Computed values

According to DFT (r2SCAN), TiTaN2 (space group P4/mmm) has a shear modulus G of 179 GPa and an elastic modulus (E) of 454 GPa. At the DFT (r2SCAN) level, orthorhombic VMg5N5 (space group Pbcm) shows a shear modulus G of 72 GPa and an elastic modulus (E) of 181 GPa. At the DFT (r2SCAN) level, hexagonal Y2CTe (space group P63/mmc) shows a shear modulus G of 61 GPa and an elastic modulus (E) of 151 GPa. At the DFT (r2SCAN) level, monoclinic Y3ONS2 (space group C2/m) shows a shear modulus G of 52 GPa and an elastic modulus (E) of 131 GPa.